Relaxed structures from a DFT study of Ga on Al's site near the interface of amorphous Al2O3 on amorphous InGa3Zn2O8

They can include metastable forms and reference structures, such as a clean host or a free molecule. Learned potentials proposed many of the starting structures, and made any amorphous part.

A periodic cell (Al103Ga61In20O316Zn40), relaxed in HSE06:
540
Lattice="11 11 0 -11 11 0 0 0 25.3497" pbc="T T T"
Ga -2.632 3.94 0.218
O -3.141 9.362 0.219
O 7.862 9.361 0.227
Ga -2.634 14.938 0.228
O 0.269 9.901 0.273
O 0.278 20.901 0.278
In 2.522 3.896 0.403
In 2.531 14.896 0.398
O -5.392 7.191 0.703
O 5.613 7.189 0.719
Zn -3.482 11.3 0.702
Zn 7.533 11.305 0.699
Zn -7.42 11.684 0.673
Zn 3.582 11.684 0.668
Ga -1.425 9.084 0.923
Ga -5.465 16.238 0.947
Ga 5.54 16.24 0.945
Ga -1.421 20.084 0.93
Ga 3.425 7.33 0.983
Ga 3.439 18.332 0.982
O -2.061 5.494 1.145
O 3.679 5.465 1.118
O 3.683 16.464 1.119
In -0.032 6.189 1.232
O 1.501 7.716 1.175
O -5.222 14.183 1.196
O 5.782 14.186 1.194
O -2.06 16.492 1.15
In -0.029 17.192 1.249
O 1.511 18.716 1.179
O -2.025 2.862 1.597
O -2.023 13.858 1.6
O 0.334 0.995 1.733
Zn -0.076 2.882 1.655
O -7.724 10.126 1.748
O 3.27 10.129 1.744
O 0.332 11.991 1.733
O -8.037 13.307 1.675
O 2.961 13.307 1.671
Zn -0.072 13.88 1.659
Zn -9.565 9.691 1.889
Zn 1.429 9.694 1.885
O -2.032 10.539 2.143
O 8.975 10.54 2.144
O -4.729 11.354 2.2
O 6.279 11.356 2.193
O 0.731 4.486 2.343
O -1.132 7.799 2.325
O -1.131 18.8 2.335
O 0.721 15.484 2.355
Ga -4.96 13.101 2.616
Ga 6.041 13.101 2.612
O 3.919 7.82 2.746
O -5.017 5.518 2.782
Zn -2.703 6.419 2.768
O -7.073 7.819 2.75
O -5.019 16.512 2.783
Zn -2.702 17.413 2.777
O -3.761 8.005 3.103
O 7.24 8.002 3.104
Ga -0.722 11.386 3.13
Ga 10.284 11.387 3.132
Zn -2.324 3.679 3.274
Ga -5.394 7.293 3.321
Ga 5.603 7.292 3.304
Zn -2.317 14.672 3.282
Ga -7.156 9.887 3.459
Ga 3.839 9.888 3.454
In -3.721 10.011 3.478
In 7.28 10.009 3.472
Ga -8.18 13.026 3.458
Ga 2.82 13.027 3.456
O 0.365 9.844 3.588
O 0.37 20.845 3.593
O 0.942 6.737 3.893
O -3.723 13.446 3.939
O -6.352 13.547 3.859
O 4.648 13.548 3.854
O 7.275 13.451 3.937
Zn -6.232 15.582 3.91
Zn 4.767 15.584 3.904
O 0.943 17.739 3.895
Ga -0.298 8.086 3.96
Ga -0.295 19.089 3.967
Ga 1.253 4.827 4.077
O -8.137 11.366 4.142
O 2.86 11.367 4.14
Ga 1.253 15.828 4.083
O -1 1.834 4.284
O -2.315 5.244 4.303
Zn 2.798 7.141 4.293
O -1.002 12.834 4.284
O -2.315 16.238 4.312
Zn 2.799 18.142 4.292
O -5.589 9.755 4.393
O 5.409 9.758 4.382
O 1.753 2.962 4.576
O 1.755 13.963 4.578
O 3.094 5.214 4.663
O 3.095 16.216 4.662
O -8.052 8.923 5.014
O 2.945 8.925 5.009
O -2.387 10.673 4.957
O 8.612 10.674 4.953
O -5.875 7.217 5.147
O 5.12 7.219 5.133
Zn -9.407 10.345 5.12
Zn 1.588 10.344 5.113
Ga -2.702 12.517 5.214
Ga 8.299 12.519 5.207
O -0.976 8.027 5.634
Ga -5.53 13.457 5.565
Ga 5.474 13.46 5.558
O -5.102 15.261 5.623
O 5.897 15.266 5.618
O -0.972 19.03 5.642
O 0.516 4.702 5.82
O 0.517 15.703 5.825
Zn -0.304 2.911 5.867
Zn -0.306 13.912 5.867
Ga -6.4 8.847 5.967
Ga 4.602 8.849 5.955
O -4.368 12.158 6.114
O 6.635 12.162 6.113
In -3.2 4.981 6.204
In -3.199 15.974 6.216
Zn 4.801 5.867 6.41
Zn 4.796 16.863 6.42
O -2.254 2.858 6.493
In 2.431 3.868 6.518
O -2.251 13.85 6.503
In 2.433 14.866 6.518
Zn -0.26 6.341 6.587
Zn -0.257 17.342 6.594
In -1.891 9.575 6.711
In 9.112 9.581 6.708
O 0.577 10.299 6.702
O -6.963 13.445 6.741
O 4.042 13.45 6.735
O 0.583 21.304 6.709
O -6.471 10.438 6.989
O 4.533 10.437 6.978
O -3.912 9.178 7.238
O 7.094 9.181 7.233
Ga -4.702 10.819 7.377
Ga 6.299 10.819 7.372
O 0.954 2.481 7.453
O -1.823 5.725 7.465
O 1.32 7.066 7.483
O 0.955 13.478 7.452
O -1.817 16.722 7.472
O 1.314 18.075 7.492
O -4.695 17.018 7.648
O 3.623 5.091 7.73
O -4.698 6.009 7.658
O 3.611 16.093 7.735
O -6.785 8.043 7.778
O 4.22 8.045 7.767
Ga 0.852 8.758 7.786
Zn -9.505 11.611 7.783
Zn 1.492 11.606 7.77
Ga 0.853 19.767 7.798
O -2.137 11.26 8.098
O 8.867 11.269 8.085
Ga -6.561 12.924 8.45
Ga 4.438 12.924 8.443
O -0.891 8.846 8.474
In -2.958 13.214 8.494
In 8.039 13.217 8.476
O -0.891 19.87 8.491
Zn 2.878 6.707 8.692
Ga -7.141 9.78 8.665
Ga 3.861 9.78 8.653
O -4.88 12.164 8.698
O 6.121 12.167 8.693
Zn 2.863 17.698 8.707
In -4.83 7.823 8.78
In 6.178 7.827 8.772
O -8.96 9.525 8.93
O 2.041 9.519 8.913
O -7.852 11.739 8.893
O 3.15 11.732 8.873
Ga -5.555 15.835 8.938
O -3.879 14.993 9.044
Ga 5.448 15.833 8.951
O -3.88 3.988 9.071
Ga 0.368 2.749 9.226
Zn -2.223 5.129 9.235
Ga 0.371 13.745 9.222
Zn -2.219 16.13 9.243
O -1.357 3.216 9.524
O -1.348 14.222 9.542
O -5.528 9.697 9.632
O 5.477 9.701 9.618
O 4.483 14.301 9.647
O 0.262 0.881 9.707
O 0.26 11.878 9.705
O -6.511 14.303 9.653
O 1.613 3.963 9.84
Ga 9.603 10.939 9.786
Ga -1.405 10.953 9.806
Ga -1.51 7.917 9.923
O 1.602 14.958 9.856
Ga -1.502 18.916 9.932
O -6.139 6.297 9.969
O 4.86 6.3 9.958
O -3.225 7.312 9.975
O -3.22 18.315 9.969
O -0.936 6.243 10.361
Zn 1.937 11.046 10.359
Zn -9.064 11.064 10.382
O -0.933 17.242 10.372
O 2.123 6.925 10.638
Zn -4.707 11.245 10.564
Zn 6.292 11.242 10.56
O -2.783 12.024 10.571
O 8.22 12.004 10.566
O 2.11 17.907 10.645
Ga 3.084 3.356 10.832
Ga 3.081 14.35 10.831
O -1.211 9.48 10.993
O -1.208 20.482 10.999
In 0.743 5.426 11.166
In 0.725 16.399 11.206
O 2.993 9.801 11.339
O -8.025 9.807 11.362
O 2.451 12.747 11.508
O -8.552 12.77 11.543
In -1.861 2.587 11.665
Zn -3.159 6.312 11.749
In -1.835 13.605 11.687
Zn -3.168 17.316 11.744
Ga 4.432 6.372 11.758
Ga 4.44 17.363 11.77
Ga 2.206 8.291 11.912
Ga 2.203 19.277 11.905
O -0.029 3.552 11.983
O 3.562 4.672 12.044
O 3.574 15.66 12.045
O -5.67 12.014 12.074
O 5.332 12.024 12.068
O -0.01 14.546 12.072
O -2.807 15.455 12.129
O -2.787 4.453 12.156
O -4.92 6.905 12.421
O 6.071 6.926 12.401
Zn 3.686 11.158 12.53
Zn -7.3 11.138 12.557
O -0.681 1.107 12.842
Ga 1.104 1.554 12.844
Ga -1.139 9.104 12.85
O -0.698 12.06 12.81
Ga 1.078 12.537 12.789
Ga -1.14 20.098 12.851
O 3.497 7.464 12.986
O -2.496 7.847 12.965
O 0.634 8.321 12.997
O 3.505 18.468 12.986
O -2.499 18.845 12.966
O 0.636 19.327 12.996
O 0.627 5.646 13.283
O 0.674 16.648 13.302
Ga -4.797 12.855 13.416
Ga 6.203 12.855 13.416
Ga -4.252 8.238 13.549
Ga 6.742 8.248 13.539
O -9.001 11.085 13.548
O 1.978 11.056 13.507
O -2.956 13.102 13.614
O 8.046 13.108 13.619
Al 0.065 4.055 13.698
O -4.992 14.663 13.675
O 6.009 14.663 13.693
Al -3.166 4.086 13.842
Zn 4.138 4.146 13.775
O -4.428 10.03 13.795
O 6.584 10.041 13.785
Al -3.164 15.093 13.82
Al 0.164 15.061 13.842
Zn 4.135 15.134 13.778
O 1.39 13.792 14.033
O 1.305 2.869 14.08
Al 0.716 7.053 14.279
Al 0.73 18.066 14.281
O -1.273 10.024 14.438
O 9.732 10.03 14.431
O -1.442 4.029 14.605
Ga -1.541 11.943 14.572
Ga 9.465 11.951 14.588
O -1.456 15.018 14.58
O -3.481 5.605 14.802
Al -7.234 7.506 14.829
Al 3.757 7.497 14.827
O -3.49 16.62 14.767
O 4.231 5.71 15.024
O 4.226 16.71 15.022
O -5.205 7.614 15.105
O 5.792 7.62 15.091
O -7.59 9.308 15.102
O 3.397 9.3 15.086
Al 2.039 10.476 15.141
O -5.466 12.358 15.122
O 5.545 12.361 15.124
Al -8.95 10.482 15.179
O 2.109 6.783 15.265
O -0.648 7.284 15.332
Al -4.504 10.841 15.327
Al 6.509 10.845 15.321
O 2.118 17.818 15.279
O -0.648 18.293 15.318
O 3.327 3.436 15.506
O 3.337 14.434 15.514
Al -5.1 5.795 15.634
Al -5.096 16.797 15.618
Al -2.209 6.499 15.746
Al -2.211 17.504 15.707
Al 1.526 13.516 15.809
O -0.429 1.911 15.894
Al 1.481 2.524 15.854
Al 2.584 5.129 15.89
Al -1.011 8.999 15.941
O -2.911 11.381 15.911
O 8.1 11.378 15.914
O -0.423 12.91 15.859
O 0.866 15.298 15.86
Al 2.565 16.137 15.856
Al -1.015 20.002 15.932
O 0.717 9.659 16.036
O 2.343 11.955 16.04
O 0.709 20.664 16.047
O 0.889 4.286 16.122
O -2.693 8.225 16.098
O -8.671 11.978 16.055
O -2.697 19.225 16.087
Al -6.171 13.7 16.169
Al 4.843 13.705 16.17
Al -1.113 3.576 16.4
Al -1.135 14.567 16.364
O -5.221 9.803 16.532
O 5.78 9.808 16.515
O -5.126 15.126 16.462
O 5.869 15.135 16.488
Al -4.362 8.219 16.748
Al 6.632 8.219 16.733
Al 4.115 9.363 16.722
Al -6.886 9.355 16.75
O -1.943 5.186 16.936
O -1.966 16.182 16.883
O -2.83 2.877 16.955
O -6.896 7.643 17.017
O 4.107 7.654 17.001
O -2.823 13.875 16.977
O -4.241 6.38 17.177
O -4.256 17.382 17.166
Al -3.614 15.426 17.347
Al -3.606 4.424 17.363
Al -2.94 12.211 17.48
Al 8.065 12.217 17.479
O 2.717 5.319 17.63
O -8.054 10.207 17.628
O 2.968 10.202 17.637
O 2.666 16.302 17.601
O 4.414 12.949 17.661
O -6.596 12.951 17.667
O 1.635 2.539 17.815
Al 1.217 9.628 17.765
O 1.661 13.57 17.76
Al 1.198 20.628 17.781
Al -8.228 12.034 17.924
Al 2.791 12.031 17.905
O -0.714 9.126 18.103
Al 2.937 17.974 18.15
O -0.719 20.119 18.119
O -0.603 3.469 18.222
Al 1.262 4.354 18.236
Al 2.958 6.991 18.155
O 1.495 7.967 18.232
O -0.54 14.462 18.159
O 1.489 18.969 18.25
O -4.363 11.619 18.34
O 6.638 11.62 18.332
Al 1.296 15.338 18.334
O -4.066 8.537 18.476
O 6.92 8.541 18.46
O -1.526 11.824 18.472
O 9.459 11.822 18.491
Al 0.044 12.8 18.519
Al 0.023 1.813 18.562
O 0.211 5.748 18.575
O -10.019 11.207 18.605
O 1.003 11.218 18.578
O 0.248 16.752 18.584
Al -3.654 6.835 18.937
Al -3.68 17.841 18.931
Al -1.434 5.07 18.955
Al -0.152 7.446 18.95
Ga -1.456 16.035 18.999
Al -0.157 18.445 18.973
O -3.397 4.791 19.084
O -1.91 6.876 19.084
O -3.468 15.79 19.077
O -1.933 17.909 19.11
Al -5.767 12.551 19.213
Al 5.241 12.559 19.211
Al -1.436 10.26 19.336
Al 9.556 10.255 19.348
Al -4.527 10.06 19.4
Al 6.473 10.068 19.384
O -6.194 9.361 19.631
O 4.82 9.364 19.656
O -7.499 11.93 19.665
O 3.505 11.94 19.659
O 3.551 6.823 19.787
O 3.557 17.798 19.773
O 1.952 4.266 20.038
O -4.945 6.443 20.093
O 6.043 6.454 20.107
O -4.957 13.909 20.147
O 6.064 13.917 20.132
O 1.982 15.255 20.067
O -2.929 10.096 20.217
O 8.057 10.074 20.222
O 0.584 12.911 20.238
O 0.559 1.892 20.275
Al -9.93 11.148 20.489
Al 1.088 11.161 20.472
Al -4.798 15.706 20.531
Al 6.242 15.704 20.524
Al -6 7.84 20.62
Al 4.994 7.846 20.647
O -8.81 9.742 20.598
O 2.201 9.755 20.593
O -5.187 11.459 20.627
O 5.818 11.472 20.624
O -1.127 4.715 20.679
O 0.282 7.508 20.67
Al -7.134 10.465 20.674
Al 3.877 10.481 20.673
O 0.282 18.476 20.694
Al 3.013 5.497 20.795
O -0.458 10.337 20.766
O -1.098 15.651 20.763
Al 3.04 16.5 20.822
O -0.473 21.318 20.783
Al 1.394 3.06 21.221
Al 1.414 14.039 21.244
O 4.44 4.603 21.384
O 4.463 15.598 21.388
Al 0.136 5.837 21.525
Al 1.822 8.155 21.527
Al -4.35 12.816 21.488
Al 6.67 12.825 21.48
Al 1.82 19.151 21.537
O -4.653 8.615 21.568
O 6.335 8.601 21.62
Al 0.161 16.817 21.588
O 1.89 6.257 21.918
O -7.31 8.215 21.873
O 3.678 8.213 21.891
Al -3.294 9.584 21.877
Al 7.701 9.574 21.888
O 1.918 17.263 21.94
O -3.724 4.882 22.032
O -2.678 13.347 21.99
O 8.344 13.35 21.979
O -3.745 15.883 22.037
Al -2.036 4.223 22.145
O 2.792 13.434 22.237
O -8.24 13.453 22.242
Al -2.084 15.189 22.178
O -9.906 11.386 22.284
O 1.098 11.414 22.268
O 0.503 3.994 22.389
O 0.582 15.005 22.425
O -7 10.941 22.478
O 4.01 10.934 22.479
Al -0.28 10.185 22.581
Al -0.287 21.171 22.598
O -1.811 9.067 22.708
Al -6.793 14.387 22.654
Al 4.226 14.382 22.652
O -1.816 20.057 22.723
O -1.124 6.047 22.763
O -3.808 11.101 22.847
O 7.199 11.101 22.848
O -5.303 13.451 22.847
O 5.717 13.453 22.844
O -1.109 17.037 22.807
O 0.904 8.836 23.032
Al -8.437 11.83 23.036
Al 2.573 11.82 23.036
O 0.9 19.819 23.042
Al -4.346 5.773 23.437
O -5.912 6.406 23.418
O 5.075 6.404 23.438
Al -4.357 16.78 23.448
Al -1.671 7.485 23.537
Al -6.711 7.919 23.475
Al 4.29 7.926 23.487
Al -5.541 10.812 23.513
Al 5.469 10.81 23.516
Al -2.484 12.348 23.469
Al 8.525 12.358 23.462
Al -1.672 18.48 23.558
O -1.676 3.787 23.941
O -0.972 11.48 23.865
O 10.025 11.476 23.876
O -1.674 14.768 23.946
O -3.342 7.121 24.021
O -3.345 18.117 24.035
Al 0.09 3.976 24.061
O -5.537 9.15 24.125
Al 0.092 14.98 24.074
O 5.459 9.154 24.15
O -6.899 14.481 24.414
O 4.109 14.481 24.41
O 2.957 8.033 24.639
O 2.963 19.029 24.634
O -8.849 11.566 24.692
O 2.148 11.557 24.688
O -4.305 4.595 24.828
Al 1.122 8.398 24.775
Al -5.243 13.588 24.767
Al 5.767 13.59 24.764
O -4.305 15.59 24.83
Al 1.127 19.393 24.784
O -5.83 11.857 24.903
O 5.171 11.863 24.899
O -3.424 12.904 24.868
O 7.583 12.908 24.865
O 0.968 5.154 25.012
O -0.663 7.712 24.983
Al -4.351 8.194 25.047
O 0.967 16.156 25.031
O -0.663 18.714 25.001
O 0.558 2.601 25.065
Al 6.649 8.195 25.061
O 0.56 13.6 25.071
Al 0.439 0.757 25.217
Al 0.438 11.757 25.216
